Computed values

Calculations on the $\mathrm{N_{O}}$-$\mathrm{N_{O}}$ associate in ferroelectric orthorhombic HfO$_2$ (charge -1, spin 1/2, on the O site with 3 Hf at a mean 2.10 Å and the O site with 4 Hf at a mean 2.18 Å, about C1 symmetry, nucleus: Hf with 6 O at 2.04 to 2.27 Å and 1 N at 2.17 Å, 2.17 Å from the atom with the most spin) with r2SCAN on HSE06 geometries (remark: this charge is never the stable one; the electron may be partly the host's own) yield a Voronoi spin population of the atom of -0.007 electrons.